When 2H-SiC (under biaxial strain of +0.75% in the (0001) plane) is calculated with DFT (PBEsol), the strain energy E_s is 2.024 meV per atom and the average in-plane stress (tensile positive) is 4.385 GPa. When Si2CGe (Pmm2) (+2.25% shear strain between [100] and [001]) is calculated with PET-MAD-S 1.6 (machine-learned potential), the strain energy E_s is 2.688 meV per atom and the τ is 2.387 GPa. We ran PET-MAD-S 1.6 (machine-learned potential) on tetragonal TiPbO₃ (P4mm) (ε_[001] = +0.5%, uniaxial) and found that its strain energy E_s is 0.044 meV per atom and its uniaxial stress (tension positive) is 0.144 GPa. We ran MACE-MPA-0 (machine-learned potential) on tetragonal InSe (I4/mcm) (ε_[001] = -1%, uniaxial) and found that its strain energy E_s is 0.542 meV per atom and its uniaxial stress (tension positive) is -0.591 GPa. We ran DFT (PBEsol) on monoclinic CuAuBi₂S₄ (Pm) (under biaxial strain of -0.75% in the (001) plane) and found that its strain energy E_s is 0.899 meV per atom and its average in-plane stress (tensile positive) is -0.803 GPa. We ran DFT-LDA on hexagonal AlGaIn₂O₆ (P6̄m2) (ε_[112̄0] = -3%, uniaxial) and found that its strain energy E_s is 6.559 meV per atom and its uniaxial stress (tension positive) is -6.518 GPa. We ran RPBE on trigonal ZnMgO₂ (P3m1) (under biaxial strain of +0.8% in the (0001) plane) and found that its strain energy E_s is 0.950 meV per atom and its average in-plane stress (tensile positive) is 1.514 GPa. When monoclinic InSc₄N₅ (C2/m) (ε_[001] = +1.6%, uniaxial) is calculated with PET-OMat-S+D3(BJ) (machine-learned potential), the strain energy E_s is 3.199 meV per atom and the uniaxial stress (tension positive) is 5.568 GPa. We ran Stillinger-Weber (force field) on CdZnS2 (R3m) (-1.5% biaxial strain in the (10-10) plane, other dimensions held) and found that its strain energy E_s is 6.137 meV per atom and its average in-plane stress (tensile positive) is -3.077 GPa. We ran GFN1-xTB (tight binding) on InN (ε_[0001] = +0.8%, uniaxial) and found that its strain energy E_s is 0.339 meV per atom and its uniaxial stress (tension positive) is 0.785 GPa. We ran SevenNet-0+D3(BJ) (machine-learned potential) on orthorhombic Ti₂LaNaO₆ (Amm2) (under biaxial strain of -1.2% in the (010) plane) and found that its strain energy E_s is 3.392 meV per atom and its average in-plane stress (tensile positive) is -3.974 GPa. We ran r2SCAN meta-GGA on rhombohedral SnMg₂GeO₆ (R3) ([0001], [112̄0] shear strain component = +2.25%) (remark: doubtful: it includes the strain energy of another functional's geometry) and found that its strain energy E_s is 1.091 meV per atom. We ran PBE+D3(BJ) on rhombohedral In₂PAs (R3m) (under biaxial strain of -2.4% in the (0001) plane) and found that its strain energy E_s is 12.45 meV per atom and its average in-plane stress (tensile positive) is -3.147 GPa. When trigonal CuCo₂ (P3̄m1) (under biaxial strain of +1.5% in the (0001) plane) is calculated with MEAM (force field), the strain energy E_s is 4.805 meV per atom and the average in-plane stress (tensile positive) is 4.342 GPa. When hexagonal TiSiC₂ (P6₃mc) (under biaxial strain of -1% in the (0001) plane) is calculated with PET-OMAD-S (machine-learned potential), the strain energy E_s is 2.415 meV per atom and the average in-plane stress (tensile positive) is -3.434 GPa. We ran PET-MAD-S 1.6+D3(BJ) (machine-learned potential) on trigonal PtS₂ (P3̄m1) (under biaxial strain of +0.8% in the (0001) plane) (remark: doubtful: it relaxed to a cell whose proportions differ from the given one's by over 8%) and found that its strain energy E_s is 1.363 meV per atom and its average in-plane stress (tensile positive) is 1.480 GPa.